Q: What does optB88-vdW give for the (110) surface of Hf4CN (space group I41md) (5.3 Å film)?
A: The DOS near EF (about ±0.2 eV) is 0.885 states/eV per atom.